Task: estimate the r2SCAN meta-GGA result for PbO (lead(II) oxide) (space group P4/nmm, tetragonal).
Answer: static dielectric constant ε_0 14.5
When it is measured, the static permittivity is 25.9 (tetragonal).

Task: estimate the r2SCAN meta-GGA result for In4SiO4 (space group I41/a).
Answer: electron DOS mass 0.60 m_0, electron effective mass in the lightest direction 0.38 m_0, maximum directional electron effective mass 0.39 m_0, CB to CB+1 separation ΔE at the CBM k-point 0.68 eV, hole DOS mass 4.21 m_0 and m_h* along the lightest direction 0.67 m_0

Task: estimate the DFT (PBEsol) result for BaRh2Si2 (space group I4/mmm, tetragonal).
Answer: room-temperature resistivity 17.8 micro-ohm cm

Q: What does a symmetry test for piezoelectricity give for AcAlO4Sr (space group C2/m, monoclinic)?
A: The largest ratio of the squared effective piezoelectric coefficient e31,f to the absolute permittivity is 0.0 GPa, the d_h is 0.0 pC/N, the largest shear component of the piezoelectric tensor d_ij is 0.0 pC/N and the maximum thickness-shear electromechanical coupling coefficient k² is 0.0 %.

Q: What does r2SCAN meta-GGA give for CrH5NiTi3 (space group Imm2, orthorhombic)?
A: The crystal density is 4.92 g cm⁻³, the energy above the convex hull of competing phases is 151 meV per atom, the cohesive energy is 3.71 eV/atom and the N(E_F) is 0.48 per eV per atom.

Task: estimate the r2SCAN meta-GGA result for SbTiZr2 (space group I-4, tetragonal).
Answer: crystal density 6.72 g cm⁻³, energy above the convex hull of competing phases 69 meV per atom, cohesive energy 5.15 eV/atom and N(E_F) 0.66 per eV per atom

Q: What does PET-MAD give for B2C2Y (space group Pbam, orthorhombic) (temperature: 1600)?
A: The mean α_L (300–1600 K) from uMLIP molecular dynamics is 6.1 ppm/K and the α_max − α_min among the a, b and c axes (300 K to 1600 K, uMLIP-MD) is 3.9 ppm/K.

Q: What does r2SCAN meta-GGA give for La2O6W (space group P212121, orthorhombic)?
A: The static dielectric constant ε_0 is 21.8.

Q: What does r2SCAN, from the Fermi surface give for CdZr3 (space group Pm-3m, cubic)?
A: The average plasma frequency is 3.25 eV.

Q: What does DFT (PBEsol) give for Ba2Zn (space group I4/mmm, tetragonal)?
A: The ξ_clean is 392 nm, the λ × mean-squared phonon energy is 42 meV², the relative width of the superconducting gap distribution on the Fermi surface is 65 %, the λ_L (clean limit) is 67 nm and the electron-phonon-coupling-weighted log-average phonon energy is 7.8 meV.

Q: What does r2SCAN meta-GGA give for P2S (space group Imm2, orthorhombic)?
A: The crystal density is 2.10 g cm⁻³ and the cohesive energy is 3.30 eV/atom.

Task: estimate the r2SCAN meta-GGA result for Li3Pd2Pt (space group P-3m1, trigonal).
Answer: theoretical electronic band gap 0.00 eV

Q: What does r2SCAN+rVV10 give for Bi2CdSe (space group R-3m, rhombohedral)?
A: The heat of formation is -0.29 eV/atom.

Task: estimate the r2SCAN+rVV10, averaged at 300 K result for AgNaSe (space group P4/nmm, tetragonal).
Answer: ⟨m_h*⟩ 0.64 m_0

Q: What does r2SCAN+rVV10 give for BaBr2 (barium bromide) (space group Amm2, orthorhombic)?
A: The heat of formation is -2.56 eV/atom.
Experimentally, BaBr2 (Pnma) has a formation enthalpy of -172.1 kcal/mol.

Q: What does isotropic Eliashberg theory in PBEsol give for W2B (ditungsten boride) (space group I4/m, tetragonal)?
A: The isotropic Eliashberg T_c is 5.2 K.
As measured, W2B (I4/mcm) has a superconducting temperature of 3.1 K.